PBEsol on HSE06 geometries gives the (Li_Ga–Mn_Ga) defect complex in wurtzite gallium nitride (P63mc) (charge 0, spin 1, about Cs symmetry, nucleus: Ga with 4 N at 1.92 to 2.03 Å, 3.19 Å from the atom with the most spin, mean of 2 alike) (remark: the isotropic part lacks core polarization) an A_iso(⁶⁹Ga) of 29.5 MHz and a b(⁶⁹Ga) (axial hf term, A∥ = a + 2b) of 2.55 MHz.